Simulation summary

Formula	Case	Method	Remark	Shear domain-wall energy per unit length in the FK model [eV/nm]	Line energy of a tensile domain wall in the Frenkel-Kontorova model [eV/nm]	Tensile domain wall thickness in the FK model [nm]
bilayer of GaSe-type GaInSe2 (Se-Ga-In-Se from the bottom) on GaSe-type GaInSe2 (Se-In-Ga-Se from the bottom) sliding from AbbA BccB to AbbA CaaC stacking	stacking order: bottom → top, anions: uppercase	optB86b-vdW	not checked against measurements; sensitive to the choice of valence shells	0.670	1.096	5.86
two-layer MoSSe stack with atomic planes Se, Mo, S, S, Mo, Se from bottom to top, under interlayer sliding from AbA BcB into AbA CaC stacking	under -4% biaxial strain, stacking listed bottom to top, anions in uppercase	optB86b-vdW	not checked against measurements; sensitive to the choice of valence shells	1.027	1.631	7.05
bilayer of BiTeI (I-Bi-Te from the bottom) on BiTeI (Te-Bi-I from the bottom) sliding from AbC AcB to AbC BaC stacking	stacking order: bottom → top, anions: uppercase	r²SCAN+rVV10	not checked against measurements	0.450	0.750	5.55